1. low-density amorphous InGaZnO4 (5.53 g/cm³), O atom (bonded to 2 In and 2 Zn; 2.71 Å from the defect) at interstitial H (charge -1; as H on metal; nearest metals Ga at 1.6 Å, In at 2.5 Å, In at 2.5 Å, Zn at 2.6 Å and Ga at 2.6 Å): DFT-r2SCAN (remark: not checked against measurements; a learned potential made the glass; usually not the lowest form at this charge; without the cell's charged background, about 0.2 eV higher per unit of positive charge; with the core hole its sign may differ) initial-state O 1s binding-energy shift (relative to its element's mean in the defect-free film) 0.14 eV, initial-state O 1s binding-energy shift (relative to the same atom without the defect) 0.13 eV